Formula & Symmetry & Case & Theory & Remark & Result \\
\hline
NbSr$_{2}$O$_{4}$ & I4/mmm, No. 139 & [110] axis strained uniaxially by +2% & r2SCAN+SOC & - & density of states within about 0.2 eV of the Fermi level 0.421 states/eV per atom; energy relative to the unstrained cell 2.386 meV/atom; uniaxial stress, positive in tension 2.617 GPa \\
CuSrSbF & P4/nmm, No. 129 & - & HSE06 & - & bulk modulus 55 GPa \\
ZnCdTl$_{2}$F$_{6}$ & P4/mmm, No. 123 & at a pressure of 2 GPa & PBEsol & - & volume 15.1 Å³ per atom \\
ordered Mg$_{0.2}$Zn$_{0.8}$Te & R-3m, No. 166 & - & HSE06 & - & computed band gap 0.00 eV \\
ZnCoZr & Cmcm, No. 63 & [001] axis strained uniaxially by -0.8% & PBEsol & - & volume 14.8 Å³ per atom \\
TaAgCs$_{2}$Se$_{4}$ & Fddd, No. 70 & [010] axis strained by +2%, remaining dimensions unchanged & rVV10 & - & computed smallest direct gap 2.202 eV \\
RuW$_{2}$Ta$_{3}$ & P4/mmm, No. 123 & - & r²SCAN & - & lattice constant a 3.201 Å; lattice constant c 9.643 Å; density 17.00 g/cm³; mean distance to the nearest neighbour 2.772 Å \\
In$_{2}$Ni & Fm-3m, No. 225 & ε$_{biax}$ = +2% in the (001) plane & SevenNet-l3i5 (machine-learned potential) & - & lowest optical phonon at the zone centre (negative if imaginary) 104.0 cm⁻¹ \\
CoIn2 & P4/mmm & - & HSE06 & - & lowest optical phonon at the zone centre (negative if imaginary) 78.21 cm⁻¹ \\
ordered Sr$_{2}$Sb$_{0.75}$As$_{0.25}$ & Amm2, No. 38 & - & MACE-MPA-0 (machine-learned potential) & - & volume 36.8 Å³ per atom \\
CuKI$_{2}$ & I-42d, No. 122 & - & HSE12+SOC & - & computed smallest direct gap 3.130 eV; hole mass (harmonic mean over directions) 0.831 m_e \\
MoNa$_{2}$O$_{2}$Se$_{2}$ & C2/c, No. 15 & - & PBEsol & - & density 3.645 g/cm³; mean distance to the nearest neighbour 2.093 Å; lattice constant a 11.59 Å; lattice constant b 6.612 Å; lattice constant c 9.320 Å; β of the conventional cell 122.2 ° \\
RuOsCaO$_{6}$ & P312, No. 149 & - & HSE06 & doubtful & computed smallest direct gap 1.604 eV; largest spin moment on one atom 2.032 μB \\
In$_{2}$Pb$_{2}$STe$_{4}$ & R3m, No. 160 & keeping the Pb$_{2}$Bi$_{2}$STe$_{4}$ lattice & TASK & - & computed band gap 0.00 eV \\
HfSn$_{3}$O$_{8}$ & C2/m, No. 12 & - & HSE06 & - & computed band gap 3.77 eV \\
ZrHf$_{2}$S$_{3}$Te$_{3}$ & P3m1, No. 156 & - & r2SCAN+rVV10 & - & volume 26.4 Å³ per atom \\